[GGA-PBEsol] CuPt₂Zn (P4/mmm, no. 123), neutral Pt-site vacancy, periodic cell with 32 atoms: near-Fermi-level density of states (DOS, window half-width ≈ 0.4 eV) = 0.563 states/eV per atom
[HISS] In₂Ni₃PdZr₂ (P4̄m2, no. 115), neutral Zr-on-In antisite defect, periodic cell with 32 atoms: near-Fermi-level density of states (DOS, window half-width ≈ 0.4 eV) = 0.452 states/eV per atom
[r2SCAN meta-GGA] AsBaSb (P3m1, no. 156): near-Fermi-level density of states (DOS, window half-width ≈ 0.4 eV) = 0.278 states/eV per atom
[HSE06 hybrid DFT] CuHfInPt (F4̄3m, no. 216): near-Fermi-level density of states (DOS, window half-width ≈ 0.4 eV) = 0.242 states/eV per atom
[r2SCAN+D3(BJ)] InSb3SeTe5 (R3m): near-Fermi-level density of states (DOS, window half-width ≈ 0.4 eV) = 0.128 states/eV per atom
[DFT-LDA] Y3PdZn3Si2 (P31m), neutral Si vacancy, 27-atom cell: near-Fermi-level density of states (DOS, window half-width ≈ 0.4 eV) = 0.492 states/eV per atom
[GGA-PBEsol] As₅SY₆ (C2/m, no. 12), Sc-on-Y substitution (site 2 of 2), substitution level 1/18: near-Fermi-level density of states (DOS, window half-width ≈ 0.4 eV) = 0.183 states/eV per atom
[r2SCAN meta-GGA] Mg₂Mo₄NiRh₅ (I4/mmm, no. 139): near-Fermi-level density of states (DOS, window half-width ≈ 0.4 eV) = 0.636 states/eV per atom, formation energy referenced to the P4/mmm phases of MgMo₂Rh₃ and MgMo₂Ni₃ = 9.740 meV per atom
[r2SCAN meta-GGA] AlAu₂Ti₅ (I4/mmm, no. 139), neutral Al-on-Ti antisite defect (next to 2 Al, 4 Au and 6 Ti), periodic cell with 32 atoms: near-Fermi-level density of states (DOS, window half-width ≈ 0.4 eV) = 0.934 states/eV per atom
[HSE06 hybrid DFT] HfPd12In3 (P4/mmm): near-Fermi-level density of states (DOS, window half-width ≈ 0.4 eV) = 0.369 states/eV per atom
[HISS] SbTaTi (I4/mmm, no. 139): near-Fermi-level density of states (DOS, window half-width ≈ 0.4 eV) = 0.425 states/eV per atom
[GGA-PBEsol] Ag₂S₅Sb₂Se (Cm, no. 8): near-Fermi-level density of states (DOS, window half-width ≈ 0.4 eV) = 0.397 states/eV per atom, formation energy referenced to the C2/m phases of AgSbSe₃ and AgSbS₃ = 6.302 meV per atom
[r2SCAN+SOC] Al₅Ba₅Si (P6̄m2, no. 187): near-Fermi-level density of states (DOS, window half-width ≈ 0.4 eV) = 0.439 states/eV per atom
[GGA-PBEsol] Ge₂MoSi₆W₃ (Pm, no. 6), neutral Si-site vacancy (next to 2 Ge, 3 Si and 5 W), periodic cell with 24 atoms: near-Fermi-level density of states (DOS, window half-width ≈ 0.4 eV) = 0.367 states/eV per atom
[BEEF-vdW] Ni3PtCu12 (Im-3m): near-Fermi-level density of states (DOS, window half-width ≈ 0.4 eV) = 0.637 states/eV per atom
[r2SCAN meta-GGA] Re3MoO12 (Pmmm), Ta substituting for Re (site 1 of 2), 1 in 6: near-Fermi-level density of states (DOS, window half-width ≈ 0.4 eV) = 0.164 states/eV per atom
[HSEsol] Au₁₀BiZn₂ (P1̄, no. 2), neutral C interstitial defect, periodic cell with 26 atoms: near-Fermi-level density of states (DOS, window half-width ≈ 0.4 eV) = 0.259 states/eV per atom
[optB88-vdW] Hf₅N₆Nb (R32, no. 155): near-Fermi-level density of states (DOS, window half-width ≈ 0.4 eV) = 0.289 states/eV per atom
[r2SCAN+SOC] AuCo₂Si₄ (R3̄m, no. 166), Ag-on-Au substitution, substitution level 1/4: near-Fermi-level density of states (DOS, window half-width ≈ 0.4 eV) = 0.369 states/eV per atom
[GGA-PBEsol] Mg₂NSnY (P4/mmm, no. 123): near-Fermi-level density of states (DOS, window half-width ≈ 0.4 eV) = 0.100 states/eV per atom
[HISS] CuIn₅Pd₆ (C2/m, no. 12), neutral Cu-on-In antisite defect (site 1 of 3), periodic cell with 24 atoms: near-Fermi-level density of states (DOS, window half-width ≈ 0.4 eV) = 0.278 states/eV per atom
[DFT-LDA] Mo₂TaTiW₂ (I4/mmm, no. 139): near-Fermi-level density of states (DOS, window half-width ≈ 0.4 eV) = 0.793 states/eV per atom
[GGA-PBEsol] Ge₃Ir₄SiY₂ (P4̄m2, no. 115), neutral Ir-site vacancy (site 1 of 3), periodic cell with 30 atoms: near-Fermi-level density of states (DOS, window half-width ≈ 0.4 eV) = 0.507 states/eV per atom
[r2SCAN meta-GGA] In₂LaPd₃ (P6₃/mmc, no. 194), Cd-on-In substitution, 6.25% Cd-doped: near-Fermi-level density of states (DOS, window half-width ≈ 0.4 eV) = 0.486 states/eV per atom
[GGA-PBEsol] Mg₂Pd₃Pt (Cmmm, no. 65): near-Fermi-level density of states (DOS, window half-width ≈ 0.4 eV) = 0.511 states/eV per atom
[mBEEF] FeAlGe (I4mm), Sn substituting for Ge, 1 in 9: near-Fermi-level density of states (DOS, window half-width ≈ 0.4 eV) = 0.175 states/eV per atom, spin polarization ratio near the Fermi energy = 94.32 %, total spin magnetic moment of the cell = 9 μB, maximum spin magnetic moment on a single atom = 1.264 μB
[GGA-PBEsol] CaCu₂Zr (P4/mmm, no. 123), neutral Cu-on-Zr antisite defect, periodic cell with 32 atoms: near-Fermi-level density of states (DOS, window half-width ≈ 0.4 eV) = 0.770 states/eV per atom
[GAM] Ca₂PdPt₈Sr (C2/m, no. 12): near-Fermi-level density of states (DOS, window half-width ≈ 0.4 eV) = 0.628 states/eV per atom
[HSE12] Cs₄O₄Pt (I4/m, no. 87): near-Fermi-level density of states (DOS, window half-width ≈ 0.4 eV) = 0.008 states/eV per atom
[GGA-PBEsol] Sc4HfRu (P4/mmm): near-Fermi-level density of states (DOS, window half-width ≈ 0.4 eV) = 1.074 states/eV per atom
[r2SCAN+D3(BJ)] 1T-PtSe₂, Sb-on-Pt substitution, substitution level 1/9: near-Fermi-level density of states (DOS, window half-width ≈ 0.4 eV) = 0.256 states/eV per atom
[optB88-vdW] permingeatite (Cu₃SbSe₄): near-Fermi-level density of states (DOS, window half-width ≈ 0.4 eV) = 0.381 states/eV per atom